Crystal & Symmetry & Case & Functional & Remark & ρ(295 K) of a square wire, w = h = 5 nm [μΩ cm] & ρ(295 K) of a square wire, w = h = 10 nm [μΩ cm] & ρ(295 K) of a square wire, w = h = 20 nm [μΩ cm] \\
\hline
CsCl-type ruthenium monosilicide & - & single-crystalline, (001) top surface, in-plane current with I ⟂ [100], specularity parameter p = 0 at all surfaces & r2SCAN + a Boltzmann size-effect model & not checked against measurements; its bulk resistivity comes from a calculation that missed its lab check & 35.8 & 20.3 & 12.3 \\
MoPt & Pmma & (010) top surface, current in that plane and perpendicular to [100], single crystal with fully diffuse surfaces & r2SCAN + a Boltzmann size-effect model & not checked against measurements; its bulk resistivity comes from a calculation that missed its lab check & 71.2 & 52.0 & 42.1 \\